First-principles data

formula & space group & case & theory & heat of formation [eV per atom] & lab value \\
\hline
Y2GaP3 & Imm2 & no spin & r2SCAN+rVV10 & -1.36 & - \\
LaFeGe & P-6m2, #187 & - & r2SCAN & -0.42 & - \\
Ca3SiSe5 & P21/m & - & r2SCAN & -1.66 & - \\
La$_{5}$Ni$_{2}$As & P2$_{1}$/c, #14 & - & r2SCAN & -0.57 & - \\
ZrTi$_{2}$CdC$_{2}$ & P6$_{3}$/mmc, #194 & - & r2SCAN & -0.75 & - \\
CuCoCr2Te6 & P3m1 & - & r2SCAN+rVV10 & -0.27 & - \\
Cu$_{3}$Ge$_{2}$Sb$_{5}$ & P3, #143 & - & r2SCAN+rVV10 & 0.14 & - \\
Ca$_{2}$Fe$_{4}$Si$_{3}$As & Amm2, #38 & - & r2SCAN & -0.42 & - \\
ε-CoSi & - & - & r2SCAN & -0.48 & formation enthalpy -0.5203 eV/atom (298 K) \\
Ba$_{3}$MgMn$_{6}$Cu$_{2}$As$_{6}$Te$_{2}$ & Imm2, #44 & - & HSEsol & -0.88 & - \\
RaZrO$_{3}$ & Pm-3m, #221 & - & r2SCAN & -3.52 & - \\
ScIn$_{4}$N$_{5}$ & R3m, #160 & - & r2SCAN & -0.42 & - \\
PdB$_{3}$ & P-3, #147 & - & r2SCAN & -0.01 & - \\
ZrFeSn$_{2}$ & Cmmm, #65 & - & r2SCAN & -0.18 & - \\
Mn$_{5}$ZnN$_{2}$ & Cmmm, #65 & - & r2SCAN & -0.41 & - \\
Zr$_{2}$Mo$_{2}$Si & P-1, #2 & - & r2SCAN & -0.47 & - \\
FeGa & Pm-3m, #221 & no spin & r2SCAN & 0.23 & - \\
CoMnS$_{2}$ & P3m1, #156 & - & r2SCAN & -0.79 & - \\
Sr$_{5}$V$_{3}$O$_{12}$F & P6$_{3}$/m, #176 & - & HSE06 & -3.07 & - \\
Ge2SiO6 & Ibam & - & HSE06 & -2.07 & - \\
NaSc3Ti5V6N15 & C2 & - & PBEsol & -1.52 & - \\
InAl4As5 & C2 & - & r2SCAN+rVV10 & -0.55 & - \\
CaMnIrO$_{6}$ & P-31c, #163 & - & r2SCAN & -1.80 & - \\
TiW2Ni & P4/nmm & - & r2SCAN & -0.16 & - \\